crystal	space group	system	method	remark	substitution energy [eV]
rhombohedral Al<sub>4</sub>C<sub>3</sub>	-	copper-for-aluminum substitution (site 2 of 2), 1 in 16	PET-OMat-S (machine-learned potential)	-	2.79
tetragonal intermetallic TaW	No. 129	lead-for-tantalum substitution, 1 in 16	HSE06	-	2.20
cubic TiC	-	sodium-for-titanium substitution, 1 in 16	PBEsol	-	7.92
cubic Cu<sub>3</sub>AsS<sub>4</sub>	No. 215	molybdenum-for-copper substitution, 1 in 12	r2SCAN+SOC	doubtful: it includes the strain energy of another functional's geometry	-0.06
monoclinic intermetallic Au<sub>6</sub>Ag<sub>2</sub>Zn<sub>3</sub>	No. 12	mercury-for-silver substitution, 1 in 6	r2SCAN-L	doubtful: it includes the strain energy of another functional's geometry	0.51
geikielite (MgTiO<sub>3</sub>)	No. 148	rhodium-for-titanium substitution, 1 in 8	PET-OMat-S (machine-learned potential)	-	7.66
orthorhombic VAl<sub>4</sub>O<sub>7</sub> (vanadium aluminum oxide)	No. 63	tantalum-for-vanadium substitution, 1 in 4	mBEEF	doubtful: it includes the strain energy of another functional's geometry	4.37
NiBiF5	C2/c	Si substituting for Bi, 1 in 4	r2SCAN	not the ground state	-0.14
monoclinic Sb<sub>8</sub>Te<sub>3</sub>	No. 12	iodine-for-tellurium substitution (6-fold site), 1 in 9	r2SCAN	doubtful: it includes the strain energy of another functional's geometry	0.26
CaIrO3-type MgSiO<sub>3</sub>	-	chromium-for-silicon substitution, 1 in 12	r2SCAN	-	2.20
trigonal ordered In<sub>0.625</sub>Ga<sub>0.375</sub>P<sub>0.5</sub>As<sub>0.5</sub>	No. 156	aluminum-for-indium substitution (site 3 of 5), 1 in 15	HSE06	doubtful: it includes the strain energy of another functional's geometry	-0.70
rhombohedral intermetallic RuPtAl<sub>4</sub>	No. 166	silicon-for-aluminum substitution (4-fold site), 1 in 16	PBEsol	-	0.05
trigonal Mo<sub>2</sub>C (molybdenum carbide)	No. 162	silver-for-molybdenum substitution, 1 in 18	HSE06	-	2.59
monoclinic Sn<sub>3</sub>O<sub>4</sub> (tin oxide)	No. 14	iridium-for-tin substitution (6-fold site), 1 in 12	r2SCAN	doubtful: it includes the strain energy of another functional's geometry	3.55
Sc9ZrAl2	P4/mmm	Si substituting for Al, 1 in 4	r2SCAN	-	-0.29
tetragonal CaIrFeGe<sub>2</sub> (calcium iridium iron germanide)	No. 119	ruthenium-for-iron substitution, 1 in 5	HSE06	doubtful: it includes the strain energy of another functional's geometry	-1.10
Pt3Bi4Te2	P31m	Br substituting for Te, 1 in 6	r2SCAN+SOC	doubtful: it includes the strain energy of another functional's geometry	0.29
rhombohedral Bi<sub>6</sub>MoO<sub>12</sub> (bismuth molybdenum oxide)	No. 148	germanium-for-bismuth substitution, 1 in 18	r2SCAN+D3(BJ)	doubtful: it includes the strain energy of another functional's geometry	0.02
orthorhombic intermetallic Fe<sub>4</sub>CoPtNi<sub>2</sub>	No. 25	copper-for-iron substitution (next to 4 Co, 4 Fe, 2 Ni and 2 Pt), 1 in 16	r2SCAN	doubtful: the cells may differ in a second way, such as a distortion that only some of them made, so their differences needn't come from the stated change	0.26
tetragonal intermetallic LaAg<sub>3</sub>Al	No. 107	germanium-for-aluminum substitution, 1 in 5	r2SCAN	-	-0.50
hexagonal La<sub>3</sub>CuSiS<sub>7</sub>	No. 173	selenium-for-sulfur substitution (site 3 of 3), 1 in 28	HSE06	-	0.45
Ba2BiTaO6	R-3	Y substituting for Ta, 1 in 4	r2SCAN	-	2.67
hexagonal intermetallic HfPtGa	No. 190	tantalum-for-hafnium substitution, 1 in 12	MACE-MPA-0 (machine-learned potential)	-	1.37
KNaNb2O6	Pm	N substituting for O (site 1 of 6), 1 in 24	r2SCAN	-	5.21